Calculated properties

tetragonal BaNi<sub>2</sub>Bi<sub>2</sub> in I4/mmm, No. 139 | DFT (r2SCAN) | d<sub>NN</sub>(Ni–Bi): 2.60 angstrom | d<sub>NN</sub>(Ba–Ni): 3.70 angstrom